Simulation summary

We ran r²SCAN on SrLaCuGaO5 (Cm, #8) and found that its averaged Sr self-IFC is 125 N/m, its averaged La self-IFC is 160 N/m, its averaged Cu self-IFC is 249 N/m, its averaged Ga self-IFC is 360 N/m and its averaged O self-IFC is 168 N/m.